- NbNaS2 (10-14) surface (space group P6_3/mmc), terminated by S over S: DFT-r2SCAN mean in-plane tensile surface stress 0.7 N/m
- SrB2S4 (010) surface (space group P2_1/c), terminated by S over B: DFT-r2SCAN mean in-plane tensile surface stress 0.5 N/m